First-principles data

compound & symmetry & case & method & remark & result \\
\hline
Sn$_2$Si$_4$C$_3$Ge$_3$ & P1 & neutral C vacancy (next to 3 Si), 24-atom cell & HSE & - & near-Fermi-level density of states (DOS, window half-width ≈ 0.4 eV) 0.146 states/eV per atom \\
Nb7Rh6 & R-3m & (10-11) surface, 8.9 Å film & r²SCAN & - & work function φ 4.2 eV \\
ilmenite-type MgGeO3 & R-3 & (10-11) surface, 12.3 Å film & GGA-PBEsol & - & γ$_{surf}$ 1.7 J/m2 \\
Ba2MgBi2 & Cmc21 & (110) surface, 9.6 Å film & HSE & - & calculated bandgap energy 1.0 eV \\
2H-vanadium diselenide & - & ultrathin sheet, 3 layers & HLE17 & - & magnetic moment per atom 0.3 μ_B/atom \\
Y-Fe-Al compound Y$_2$Fe$_3$Al & P6$_3$/mmc & (10-10) face, 13.4 Å film & HSE & - & magnetic moment per atom 1.2 μ_B/atom \\
Nb-Rh-Co-Al compound NbRh$_3$Co$_3$Al & Amm2 & - & r2SCAN+rVV10 & - & average volume per atom 13 Å³/atom \\
In$_8$Te$_2$Se$_3$S$_3$ & Cm & ultrathin sheet, 2 layers & r2SCAN+D3(BJ) & - & m$_h$* (harmonic average over directions) 0.328 m_0 \\
NaAlI4 & I-4 & (100) surface, 10.7 Å film & HSE & - & electron affinity 2.3 eV \\
Ta-W-Mo compound Ta$_3$W$_2$Mo & Cmmm & neutral W vacancy (site 3 of 3), 36-atom cell & r2SCAN+SOC & - & near-Fermi-level density of states (DOS, window half-width ≈ 0.4 eV) 0.774 states/eV per atom \\
Ti-Cr-Mn-Al compound TiCrMnAl & F-43m & (110) face, 6.3 Å film & rMS-RPBEl & doubtful & magnetic moment per atom 1.3 μ_B/atom \\
Ga$_3$BP$_4$ & Amm2 & - & GW (G0W0 from r2SCAN) & - & calculated largest energy gap near the Fermi level 1.594 eV; calculated occupied-unoccupied gap 1.594 eV \\
MgPbBr$_4$ (magnesium lead bromide) & P2/m & Sn at the Pb position, 1 in 4 & rVV10 & - & substitutional energy 0.3 eV \\
Pd-Au-Ga compound Pd$_2$AuGa$_2$ & P4/mbm & (100) face, 10.7 Å film & HSE03+SOC & - & calculated bandgap energy 0.0 eV \\
Mn-Fe-Pd-Ni compound MnFe$_2$PdNi$_2$ & - & (110)-oriented slab, about 7 Å thick (on the ordered crystal's own axes), with Co for the outermost Mn & HSE & - & work function φ 4.3 eV \\
BaCuS2 & P4/mmm & - & r²SCAN & - & compression modulus 57 GPa \\
LuBiO$_4$ (lutetium bismuth oxide) & P2/c & (001) face, 5.4 Å film & GGA-PBEsol & - & electron affinity 6.1 eV \\
Ir3Se2Te4 & C2/m & - & MS1 & - & near-Fermi-level density of states (DOS, window half-width ≈ 0.4 eV) 0.203 states/eV per atom \\
TiTa$_3$Nb$_2$C$_3$ (titanium tantalum niobium carbide) & P3m1 & neutral Ta antisite on the Nb site (site 1 of 2), 36-atom cell & r2SCAN+D3(BJ)-ATM & - & near-Fermi-level density of states (DOS, window half-width ≈ 0.4 eV) 0.446 states/eV per atom \\
D03 triiron aluminide & - & Ir at the Fe position (next to 8 Fe), 1 in 24 & GGA-PBEsol & - & near-Fermi-level density of states (DOS, window half-width ≈ 0.4 eV) 1.018 states/eV per atom; spin polarization ratio near the Fermi energy -22.67 %; net spin magnetization integrated over the cell 45.16 Bohr magnetons; largest atomic spin magnetic moment 2.406 Bohr magnetons \\
La-Pd-Ga compound LaPd$_2$Ga & P6$_3$/mmc & - & PET-MAD-S 1.6 (machine-learned potential) & - & compression modulus 93 GPa \\
Sc2SbS & R3m & - & r²SCAN & - & calculated bandgap energy 0.0 eV \\
RbKSe$_5$ (rubidium potassium selenide) & Cm & neutral Rb vacancy, 28-atom cell & r²SCAN & - & average nearest-neighbor outward relaxation at the defect site -0.015 angstrom; largest host-atom relaxation distance 0.404 angstrom \\
HfNbTi$_2$O$_8$ (hafnium niobium titanium oxide) & Cmmm & (100) face, 9.9 Å film & HSE & - & calculated bandgap energy 0.0 eV \\
Co-In-Sn-Pb compound Co$_4$In$_3$Sn$_4$Pb & Amm2 & - & r²SCAN & - & average distance between Pb and its 4 nearest neighbours 2.780 angstrom \\
Mg$_3$Se$_2$Te & Cc & P at the Se position (site 1 of 2), 1 in 16 & vdW-DF-cx & - & net spin magnetization integrated over the cell 1 Bohr magnetons; largest atomic spin magnetic moment 0.253 Bohr magnetons \\
CrIr2Rh & Amm2 & - & r²SCAN & - & a 4.308 angstrom; lattice parameter b 5.408 angstrom; unit-cell parameter c 9.384 angstrom \\
Hf$_3$PtSe$_8$ (hafnium platinum selenide) & C2/m & neutral Hf vacancy (site 1 of 2), 36-atom cell & GW (G0W0 from r2SCAN) & - & calculated occupied-unoccupied gap 0.725 eV \\
Ni-Fe-Pd compound Ni$_2$Fe$_2$Pd$_3$ & Cm & - & GGA-PBEsol & - & calculated bandgap energy 0.0 eV \\
Zr-Ru-Rh-Ga compound ZrRuRhGa & F-43m & Hf at the Zr position, 1 in 8 & GGA-PBEsol & - & near-Fermi-level density of states (DOS, window half-width ≈ 0.4 eV) 0.161 states/eV per atom \\
BaScAuTe$_3$ (barium scandium gold telluride) & Cmcm & (110) face, 8.3 Å film & LDA & - & ionization potential (IP) 4.6 eV \\
K2SbBr5 & C2 & (001) surface, 15.7 Å film & HISS & - & calculated bandgap energy 2.4 eV \\